Computed values

- monoclinic K₂TaNbO₆ (potassium tantalum niobium oxide) (Pm), neutral V_K defect, 30-atom simulation cell, with respect to the elemental phases: GGA-PBEsol defect formation enthalpy ΔH_f 4.47 eV
- rutile tin dioxide (P4₂/mnm), neutral V_Sn defect, 24-atom supercell, O-rich conditions: SevenNet-0 (machine-learned potential) defect formation enthalpy ΔH_f 6.57 eV
- beta-titanium trichloride, neutral Cᵢ defect, 24-atom supercell, Ti-rich conditions: GGA-PBEsol (remark: doubtful: it includes the strain energy of another functional's geometry) defect formation enthalpy ΔH_f 3.60 eV
- rhombohedral ordered AlP₀.₇₅As₀.₂₅ (R3m), neutral V_P defect (site 2 of 3), 32-atom simulation cell, with respect to the elemental phases: SevenNet-l3i5 (machine-learned potential) defect formation enthalpy ΔH_f 4.15 eV
- rhombohedral Ta-Cu compound TaCu (R3̄m), neutral Hᵢ defect, 32-atom supercell, Cu-rich conditions: AM05 (remark: doubtful: it includes the strain energy of another functional's geometry) defect formation enthalpy ΔH_f -0.36 eV
- θ-alumina (C2/m), neutral Oᵢ defect, 30-atom supercell, O-rich conditions: MACE-MPA-0 (machine-learned potential) defect formation enthalpy ΔH_f 2.27 eV
- A15 triniobium aluminide (Pm3̄n), neutral V_Nb defect, 32-atom supercell, Al-rich conditions: GGA-PBEsol defect formation enthalpy ΔH_f 2.05 eV
- rhombohedral LaYAl₂O₆ (lanthanum yttrium aluminum oxide) (R32), neutral Y_La defect, 40-atom simulation cell, with respect to the elemental phases: GGA-PBE defect formation enthalpy ΔH_f 0.02 eV
- monoclinic SnSi₆Ge₇ (Cm), neutral Liᵢ defect, 42-atom simulation cell, with respect to the elemental phases: PET-OMat-S (machine-learned potential) defect formation enthalpy ΔH_f -0.10 eV
- monoclinic Zr₂Sn₂S₇Se (Cm), neutral Sn_S defect (site 2 of 5), 24-atom simulation cell, with respect to the elemental phases: GGA-PBE defect formation enthalpy ΔH_f 0.37 eV
- trigonal WMoSe₂Te₂ (P3m1), neutral Mo_Te defect (next to 3 Mo), 24-atom simulation cell, with respect to the elemental phases: GGA-PBE (remark: doubtful: it includes the strain energy of another functional's geometry) defect formation enthalpy ΔH_f 3.85 eV
- monoclinic ordered W₀.₅Mo₀.₅Si₂ (C2/m), neutral V_Mo defect, 36-atom simulation cell, with respect to the elemental phases: WC (remark: doubtful: it includes the strain energy of another functional's geometry) defect formation enthalpy ΔH_f 3.80 eV
- tetragonal HgInAlTe₄ (mercury indium aluminum telluride) (I4̄), neutral Al_In defect, 35-atom simulation cell, with respect to the elemental phases: SevenNet-0+D3(BJ) (machine-learned potential) defect formation enthalpy ΔH_f -0.22 eV
- Na2ZnS2 (Ibam), neutral Zn-on-Na antisite, 30-atom cell, from the pure elements: GGA-PBEsol (remark: doubtful: it includes the strain energy of another functional's geometry) defect formation enthalpy ΔH_f 2.97 eV
- monoclinic ordered Mg₀.₅Zn₀.₅O (Cm), neutral V_O defect (site 3 of 8), 32-atom simulation cell, with respect to the elemental phases: r²SCAN defect formation enthalpy ΔH_f 5.22 eV
- rhombohedral RbLuO₂ (rubidium lutetium oxide) (R3̄m), neutral Hᵢ defect, 28-atom simulation cell, with respect to the elemental phases: r²SCAN defect formation enthalpy ΔH_f 2.65 eV
- tetragonal Ba₃ZrSnO₇ (barium zirconium tin oxide) (I4mm), neutral V_Ba defect (site 1 of 3), 24-atom simulation cell, with respect to the elemental phases: GGA-PBEsol defect formation enthalpy ΔH_f 9.05 eV
- hexagonal Ta₅NbN₆ (tantalum niobium nitride) (P6̄), neutral V_Ta defect (site 3 of 4), 36-atom simulation cell, with respect to the elemental phases: GGA-PBE (remark: doubtful: it includes the strain energy of another functional's geometry) defect formation enthalpy ΔH_f 3.50 eV
- orthorhombic WIr₃O₈ (tungsten iridium oxide) (Cmmm), neutral Hᵢ defect, 24-atom simulation cell, with respect to the elemental phases: GGA-PBE defect formation enthalpy ΔH_f 0.21 eV
- monoclinic Ti₂GeSiO₈ (C2), neutral V_O defect (site 1 of 4), 24-atom simulation cell, with respect to the elemental phases: MACE-MPA-0 (machine-learned potential) defect formation enthalpy ΔH_f 4.25 eV
- monoclinic SnSi₂Ge₃ (Cm), neutral V_Si defect (site 1 of 3), 36-atom simulation cell, with respect to the elemental phases: r²SCAN (remark: doubtful) defect formation enthalpy ΔH_f 2.10 eV
- rhombohedral LaSc₂BiO₆ (lanthanum scandium bismuth oxide) (R3), neutral Biᵢ defect, 30-atom simulation cell, with respect to the elemental phases: revPBE (remark: doubtful: it includes the strain energy of another functional's geometry) defect formation enthalpy ΔH_f 7.46 eV
- rhombohedral InGaAl₂Se₆ (indium gallium aluminum selenide) (R3), neutral Hᵢ defect, 30-atom simulation cell, with respect to the elemental phases: r²SCAN defect formation enthalpy ΔH_f 1.39 eV
- Pt2GeSi (Pm), neutral Ge-on-Si antisite (site 4 of 4), 32-atom cell, from the pure elements: r²SCAN defect formation enthalpy ΔH_f 0.45 eV